DFT results

r2SCAN+SOC run on Hf6In5Sb in Cmmm finished: density of states N(E) averaged over approximately E_F ± 0.4 eV = 0.566 states/eV per atom
HSE run on tetragonal Mo1 Sn1 W1 in #139, neutral Vac_{W}, 30-site supercell, all Δμ = 0 relative to the elemental phases (remark: doubtful: it includes the strain energy of another functional's geometry) finished: E_form = 4.2 eV